Computed values

monoclinic InGaN2 in Cm, monoclinic, applied [100]–[010] shear of +5.4% / DFT (PBEsol) / electron effective mass 0.06 electron masses
rhombohedral MgZnO2 in R-3m, rhombohedral, uniaxial strain ε = -1.2% along [0001] / PBE+D3 / electron effective mass 0.27 electron masses